Simulation summary

r²SCAN with semicore states predicts that an O atom (bonded to 1 In and 2 Ga at 1.84 to 2.18 Å) (the higher in coupling of 2 such) in low-density amorphous InGaZnO4 (5.53 g/cm³) (defect-free, quenched sample 4) (remark: such values missed their lab check; a learned potential made the glass) has a C_Q (e²qQ/h) of ¹⁷O of 5.74 MHz.